First-principles data

We ran derived from HSE06, and from the study of doping limits (r2SCAN, against HSE06's band edges) on rock-salt barium telluride (#225) and found that its span between the two doping limits is 4.05 eV.

We ran r2SCAN on monoclinic TiPd3In (#15) and found that its density is 10.05 g/cm³, its energy above competing phases is 13 meV/atom, its cohesive energy is 4.49 eV/atom and its states at Fermi level is 0.54 per eV per atom.